Computed values

At the DFT (r2SCAN) level, brittle cleavage on a (001) plane containing an interstitial carbon layer in MoSi2 [I4/mmm] (C11b structure, 2.44 C per nm² or 1 per 4 primitive cells of the plane, charge-neutral cell, cleaved between atomic planes 1.33 Å apart, Si-terminated on both sides) shows a rigid separation energy (at a rigid opening of 2.2 Å) of 3.613 J/m² and a rigid separation energy (rigidly separated, far apart) of 3.895 J/m².